DFT results

Formula, Space group, Functional, Result
rhombohedral AmOF, R-3m, DFT-r2SCAN, electron effective mass in the ab plane 7.7 m_0
orthorhombic AmICl, Pnma, r²SCAN+rVV10, conduction-band effective mass along b 0.47 m_0; electron effective mass along a 0.50 m_0; electron effective mass along c 0.55 m_0
tetragonal Pd3PtS4, P42/m, DFT-r2SCAN, electron effective mass in the ab plane 0.54 m_0; electron effective mass along c 0.83 m_0
orthorhombic Tl2BaCeCl8, Pmmm, r²SCAN+rVV10, electron effective mass along a 7.2 m_0
Ba3SiI2, Fddd, r²SCAN+rVV10, conduction-band effective mass along b 0.40 m_0; electron effective mass along a 0.44 m_0; electron effective mass along c 0.48 m_0
rhombohedral Fr2AuBr, R-3m, r²SCAN+rVV10, electron effective mass in the ab plane 0.40 m_0; electron effective mass along c 0.34 m_0
monoclinic K5AlW6O22, C2, DFT-r2SCAN, electron effective mass along a 2.5 m_0; conduction-band effective mass along b 2.5 m_0
tetragonal BaGa4Sb2O12, I4/m, DFT-r2SCAN, electron effective mass in the ab plane 0.35 m_0; electron effective mass along c 0.29 m_0
monoclinic Ca2LaUO6, Pc, r²SCAN+U, effective electron mass at 4° to the ab-plane normal 2.6 m_0; conduction-band effective mass along b 4.0 m_0; me* at 4° from a 5.3 m_0
triclinic C12H9Br2IN2Zn, P-1, r²SCAN+rVV10, effective electron mass at 12° to the b* axis 2.8 m_0; electron effective mass at 17° from the normal to the bc plane 8.0 m_0; electron effective mass at 7° from the c axis 17 m_0
tetragonal CaF2, P42/mnm, DFT-r2SCAN, electron effective mass in the ab plane 0.61 m_0; electron effective mass along c 0.62 m_0
trigonal CaMgVF6, P-31c, r²SCAN+U, electron effective mass in the ab plane 0.56 m_0; electron effective mass along c 0.58 m_0